Computed values

NiPt [R-3m], (10-10) surface, 3.9 Å film by DFT (PBEsol) -> surface formation energy 2.27 J/m^2
thorite (thorium silicate), (1 1 0) facet, thickness t = 5.0 Å by r2SCAN+D3(BJ)-ATM -> surface formation energy 1.35 J/m^2